According to DFT-r2SCAN, trigonal MnMo2Hf in P3m1, #156 has a volume of 17 Å3/atom.
According to DFT-r2SCAN, K8Pb2O7(O2) in P1 has a modulus of elasticity in shear of 15 GPa and a modulus of elasticity of 39 GPa.
At the r2SCAN+rVV10 level, TaNbGe2As6 in P2/m shows an E_f of -0.3 eV atom⁻¹.
At the DFT-r2SCAN level, rhombohedral W2BeMgN4 in R3m, #160 shows a volume of 9 Å3/atom.
According to r2SCAN+rVV10, monoclinic LaSbTe3 in P21/m, #11 has an E_f of -0.9 eV atom⁻¹.
According to DFT-r2SCAN, triclinic Ag2Pd5Si3 in P-1, #2 has a volume of 15 Å3/atom.
At the DFT-r2SCAN level, tetragonal Mo2Ta5C5 in I4/mmm, #139 shows a volume of 12 Å3/atom.
According to G0W0 with spin-orbit coupling, monoclinic BiPt2KFr3Sb3 in Pm, #6 has a calculated band-gap energy of 1.0 eV.
According to r2SCAN+U, monoclinic V2CuO4 in C2/c, #15 has a ρ of 5.14 g/cm3 and a ΔE vs. competing phases of 64 meV per atom.
At the r2SCAN+U level, hexagonal TcCu2O3 in P63/mcm, #193 shows a bulk modulus B of 139 GPa.
At the r2SCAN+rVV10 level, the (10-11) surface of rhombohedral Cs6O4N10 in R-3c, #167 shows a surface energy σ of 0.1 J/m^2.
According to DFT-r2SCAN, the (0001) surface of trigonal Al9Mn3Y2Ca4 in P-3m1, #164 has a surface energy σ of 1.1 J/m^2.
At the DFT-r2SCAN level, orthorhombic NiCrGdSmSi4 in Pmmn, #59 (remark: 4f moments left out) shows a largest site-resolved magnetic moment of 7.09 μ_B, a spontaneous magnetization of 0.00 T, a spin polarization ratio at the Fermi energy (absolute value) of 0.00 % and a FM stabilisation energy against the most favourable competing order of -140 meV per magnetic atom.
At the r2SCAN+rVV10 level, CoCu2GeAs3 in Imm2 shows a total magnetic moment per atom of 0.0 μ_B/atom.
According to DFT-r2SCAN, CrN2 in P-6m2 has a calculated minimum direct band gap of 0.93 eV.
According to DFT-r2SCAN, cubic Sc4Mn2CH in Fd-3m, #227 has an E_f of -0.2 eV atom⁻¹.
At the DFT-r2SCAN level, MgPtSn2 in R-3m shows an E_f of -0.6 eV atom⁻¹.
At the r2SCAN+D4 level, rhombohedral Sb4As2Te3 in R-3m, #166 shows a volume of 30 Å3/atom.
According to DD-r2SCANH with spin-orbit coupling, monoclinic GeSi2O6 in C2, #5 has a calculated band-gap energy of 9.4 eV.
At the DFT-r2SCAN level, Ta6Co6Si in R-3m shows a modulus of elasticity in shear of 132 GPa and a modulus of elasticity of 338 GPa.
At the DFT-r2SCAN level, FeCo2Rh3 in Cmmm shows a volume of 13 Å3/atom.
At the the learned potential PET-MAD, at its own relaxed structure and not DFT's level, monoclinic Mg3Sb2As4 in C2/m, #12 shows a MLIP-relaxed volume of 27.25 Å3/atom, an E_f (MLIP energies, MLIP-relaxed geometries) of -0.382 eV atom⁻¹ and an energy relative to competing phases from a machine-learning potential at its own optimized geometries of 69 meV per atom.
According to DFT-HSE06, tetragonal FeKTe2 in I-42d, #122 has a calculated band-gap energy of 1.3 eV.
At the DFT-r2SCAN level, orthorhombic HgCsS in Cmmm, #65 shows a total magnetic moment per atom of 0.0 μ_B/atom.